Computed values

triclinic Ca₃V₂H₄Si₂O₈ (P1̄, #2) was studied in HSE06, where its calculated smallest direct band-gap energy E_g,dir equals 3.31 eV. Within HSE06, monoclinic SnCl₄·3H₂O (P2₁/c, #14) is found to have a calculated smallest direct band-gap energy E_g,dir of 4.87 eV and a calculated energy gap including spin-orbit interaction of 4.86 eV.